DFT results

Within harmonic transition-state theory on optB88-vdW//rev-vdW-DF2, H2O* → OH* + H* on Mo(111) (remark: the same calculation in rev-vdW-DF2 missed its lab check on barriers) is found to have a log10 of the forward rate constant in s⁻¹ (200 °C) of 9.2, a log10 of the forward rate constant in s⁻¹ (300 °C) of 9.8, a log10 of the forward rate constant in s⁻¹ (400 °C) of 10.2, a log10 of the backward rate constant in s⁻¹ (300 °C, per site at unit coverages) of -0.2 and a log10 of the reaction probability per collision from the gas (300 °C) of 0.0.
the reaction Ru(CH3)(Cp)* → Ru(CH3)* + (Cp)* on Ru(0001) was studied in harmonic transition-state theory on optB88-vdW//rev-vdW-DF2 (remark: the same calculation in rev-vdW-DF2 missed its lab check on barriers; DFT didn't follow the whole path), where its log10 of the forward rate constant in s⁻¹ (200 °C) equals 9.0, its log10 of the forward rate constant in s⁻¹ (300 °C) equals 9.7, its log10 of the forward rate constant in s⁻¹ (400 °C) equals 10.2 and its log10 of the backward rate constant in s⁻¹ (300 °C, per site at unit coverages) equals 4.8.